Calculated properties

vacancy-compensated La-doped Hf0.5Zr0.5O2 in the antipolar Pbca structure, 12.5% La on cation sites, 3.12% V_O on O sites, epitaxially strained to the (001) plane of the polar phase at 0% biaxial strain, in its own lowest-energy orientation, single Hf14Zr14La4O62 SQS by r2SCAN+rVV10 (remark: not checked against measurements) → total energy difference with respect to the Pca2_1 ferroelectric film 1.5 meV per formula unit
tetragonal (P42/nmc) Hf0.5Zr0.5O2 with Lu on 6.25% of the cation sites and compensating vacancies on 1.56% of the O sites, clamped to the polar phase's (001) plane at -2% biaxial strain, in its own lowest orientation, one quasi-random Hf15Zr15Lu2O63 cell by r2SCAN+rVV10 (remark: this method missed its lab check) → total energy difference with respect to the Pca2_1 ferroelectric film 14.3 meV per formula unit